cubic BP (uniaxial strain ε = -2% along [110]) was studied in r2SCAN+D3(BJ)-ATM, where its E$_{strained}$ − E$_{unstrained}$ equals 6.107 meV atom⁻¹ and its uniaxial stress σ (positive in tension) equals -8.597 GPa.
B$_4$PAsSb$_2$ in Amm2 (+1.5% equibiaxial strain in (010)) was studied in vdW-DF3-opt2, where its E$_{strained}$ − E$_{unstrained}$ equals 6.293 meV atom⁻¹ and its direction-averaged in-plane stress σ$_{ip}$ (positive for tension) equals 4.328 GPa.